## W2MoS5Se, neutral W vacancy (VW) (next to 5 S and 1 Se) in a sheet, 27 atoms per supercell, pure elements as reference
PET-MAD-S 1.6 (machine-learned potential) results
E_f: 5.6 eV

## tin(II) sulfide [Pnma, No. 62], (010) surface, film thickness 4.0 Å
LDA results
E_vac − E_CBM: 4.2 eV
measured: SnS (Pnma): electron affinity = 3.65 eV (single crystal, 300 K, XPS and IPES)

## Al2InB3Sb6 [Cm, No. 8]
AM05 results
remark: doubtful: it includes the strain energy of another functional's geometry
formation energy: 0.4 eV atom⁻¹

## body-centered cubic wolfram
PBE results
lattice parameter a: 3.184 Å
density: 18.92 g/cm³
average nearest-neighbor distance ⟨dNN⟩: 2.757 Å
average distance between W and its 8 nearest neighbours: 2.757 Å
measured: a = 3.16 Å (bcc, pyrolytic deposit), density = 19.3 g/cm³ (bcc, wire)

## MoSeTe [P63mc, No. 186], neutral Se self-interstitial (Se_i), 24 atoms per supercell, pure elements as reference
PBE+D2 results
remark: doubtful: it includes the strain energy of another functional's geometry
E_f: 3.3 eV

## CoCuGe2 [Pmn21, No. 31], (100) surface, film thickness 7.1 Å
PBE results
work function: 4.5 eV

## Ta2TiC3 [P-3m1, No. 164], neutral C vacancy (VC) (next to 6 Ta), 24 atoms per supercell, pure elements as reference
PBE results
E_f: 0.6 eV

## Si3C2Ge [I-4m2, No. 119], (100) surface, film thickness 9.8 Å
PBE+D3(BJ) results
work function: 4.4 eV

## Al2InGaAs2Sb2 [Pmm2, No. 25]
PET-MAD-S 1.6 (machine-learned potential) results
average volume per atom: 27 Å3/atom

## AgLi5AlSn [R3m]
PBE+D3(BJ) results
N(E) within ~0.4 eV of EF: 0.317 states/eV per atom

## SrAu5 [P6/mmm, No. 191]
PBEsol results
N(E) within ~0.4 eV of EF: 0.344 states/eV per atom

## laitakarite (Bi4Se3), Sb on the Bi site (SbBi) (6-fold site), 1 in every 16 substituted
PBE+D3(BJ) results
lattice parameter a: 4.272 Å
cell length c: 39.35 Å
average bond length at the dopant site (6 nearest neighbors): 2.935 Å
lattice volume change on a per-atom basis: -0.592 %

## ZB gallium(III) arsenide
GFN1-xTB (tight binding) results
bulk modulus: 56 GPa
measured: bulk modulus = 75.3 GPa (zincblende)

## WMoN2 [P3m1, No. 156], neutral Mo vacancy (VMo), 36 atoms per supercell, pure elements as reference
MACE-MPA-0 (machine-learned potential) results
E_f: 1.2 eV

## Zn2STe [P3m1, No. 156], (11-20) surface, film thickness 8.1 Å
HSE06@PBE results
ionization energy: 6.0 eV

## CrAl5 [P6322, No. 182], Fe on the Cr site (FeCr), 1 in every 6 substituted
PBE results
lattice parameter a: 4.824 Å
cell length c: 8.749 Å
average bond length at the dopant site (12 nearest neighbors): 2.744 Å
lattice volume change on a per-atom basis: -0.304 %